Calculated properties

| Formula | Symmetry | Case | Theory | Remark | Result |
|---|---|---|---|---|---|
| AlN (wurtzite), Nd content 25% of cation sites | - | stress-free, Al₃₆Nd₁₂N₄₈ SQS supercell, one configuration | HSE06 on r²SCAN+rVV10 geometries | this method missed its lab check; 4f levels left out | calculated energy band gap (counting any defect levels) 3.45 eV |
| bare Mo(110) | - | reaction [C6H5N]H* + GaCl3 → [C6H5N]GaCl2* + HCl at a full inhibitor layer of aniline (bound by aniline → C6H6N* + ½ H2; 2.6 per nm²), 1.54 nm² cell, gas at 10 Pa | transition-state theory on optB88-vdW//r²SCAN+rVV10 | not checked against measurements; from a constrained structure, not a true saddle; the true top may be higher; with estimated vibrations | log10 of the net turnover frequency in s⁻¹ at 150 °C, neglecting competing reactions -10.6; log10 of the net turnover frequency in s⁻¹ at 250 °C, neglecting competing reactions -6.3; log10 of the net turnover frequency in s⁻¹ at 350 °C, neglecting competing reactions -5.0 |
| gaseous MoCl5(NHMe) | - | name: pentachloro(methylamido)molybdenum | binary-encounter-Bethe (BEB) theory on Hartree-Fock orbitals with an ωB97M-V threshold | not checked against measurements; Hartree-Fock's electronic state may differ from DFT's | maximum total ionisation cross section by electron impact 23.7 Å²; energy of the electron-impact ionisation cross-section maximum 74 eV |
| AlPd₂ | Pnma | r²SCAN meta-GGA geometry, axes labelled c, a, b from longest to shortest | r2SCAN | - | ρ₀λ product along a (constant mean free path approximation) 19.4 ×10⁻¹⁶ Ω m²; ρλ along the b axis at constant λ 11.2 ×10⁻¹⁶ Ω m²; (ρ₀λ)_c, constant mean free path 10.7 ×10⁻¹⁶ Ω m²; resistivity-mean free path product ρλ in the constant-λ approximation (from the orientationally averaged conductivity) 12.8 ×10⁻¹⁶ Ω m² |